Within r²SCAN+rVV10, cubic LiSn₃ (#221) is found to have a mean atomic volume of 24 Å^3/atom. Within HSEsol, monoclinic Ag₈In₈OSe₈Te₇ (#5) is found to have a mean atomic volume of 28 Å^3/atom. Within r²SCAN, orthorhombic Nb₄V₃ (#69) (ISPIN = 1) is found to have a mean atomic volume of 16 Å^3/atom. tetragonal Sb₁₆Si₉Zn₇ (#81) was studied in r²SCAN, where its mean atomic volume equals 28 Å^3/atom. Ta54B (P4/mmm) (no spin) was studied in r²SCAN, where its mean atomic volume equals 18 Å^3/atom. Within r²SCAN+rVV10, rhombohedral O₆Sm₃Tm (#148) is found to have a mean atomic volume of 16 Å^3/atom. Within r²SCAN, Ga2AlAsTe3 (Cm) is found to have a mean atomic volume of 29 Å^3/atom. Within r²SCAN+rVV10, orthorhombic Au₅Pr₂Zn₅ (#65) is found to have a mean atomic volume of 19 Å^3/atom.